{"formula": "formation of cyclo[C(CH₃)(Si)CHCHCHCH]* and Cl* from cyclo[C(CH₃)(SiCl)CHCHCHCH]* on the Si termination of PtSi(011) (lattice constants b < a < c)", "xc": "rev-vdW-DF2", "remark": "not checked against measurements; the surface itself rearranges", "reaction energy (each species adsorbed separately) [eV]": -0.31}
{"formula": "CH₃N(C)CH₂* + O* → CH₃N(C)CH* + OH* step on the (0001) surface of Ru", "xc": "rev-vdW-DF2", "remark": "not checked against measurements", "reaction energy (each species adsorbed separately) [eV]": 0.70}
{"formula": "Mo(C₂H₅)F* dissociation into MoF* and C₂H₅* on Mo(110)", "xc": "rev-vdW-DF2", "remark": "this method puts whole depositions too far uphill", "reaction energy (each species adsorbed separately) [eV]": -0.01}
{"formula": "otherwise H-covered Si(001)-2×1", "case": "reaction BH2* + H* → BH* + H2(g) (elimination from an adsorbed fragment; the group's H leaves with the other site's H) at neighbouring atoms of two dimers in one row (Ge-BH2 and Ge-H), 2.36 nm² cell", "xc": "HSE06-D3(BJ)//r²SCAN+rVV10", "remark": "not checked against measurements; the surface rearranged as it relaxed", "reaction energy (to the separated products, at the best site found) [eV]": 0.99}